FeCu7 (No. 139) was studied in PBEsol, where its bulk modulus equals 168 GPa.
Within MACE-MPA-0 (machine-learned potential), CoWAs2 (No. 194) is found to have a bulk modulus of 169 GPa.
Mg3Sc2O6 (No. 160) was studied in r²SCAN, where its bulk modulus equals 144 GPa.
Mn2Co4AlGe (No. 123) was studied in PET-OMat-S (machine-learned potential), where its bulk modulus equals 218 GPa.